{"compound": "Ti9ZnIn2", "space_group": "P4/mmm", "system": "neutral Zn-on-In antisite, 24-atom cell", "method": "HISS", "near-Fermi-level density of states (DOS, window half-width ≈ 0.4 eV) [states/eV per atom]": 0.785}
{"compound": "Ca3Ru4Ge4", "space_group": "#217", "system": "neutral vacant ruthenium site, 44-atom simulation cell", "method": "N12", "near-Fermi-level density of states (DOS, window half-width ≈ 0.4 eV) [states/eV per atom]": 0.517}
{"compound": "YNbN2", "space_group": "#194", "method": "GGA-PBEsol", "near-Fermi-level density of states (DOS, window half-width ≈ 0.4 eV) [states/eV per atom]": 0.035}
{"compound": "D019 Ti3In", "space_group": "P63/mmc", "system": "Pb substituting for Ti, 1 in 18", "method": "HISS", "remark": "doubtful: the average over energy may be far from the value at the Fermi level itself, and can even change the other way", "near-Fermi-level density of states (DOS, window half-width ≈ 0.4 eV) [states/eV per atom]": 0.648}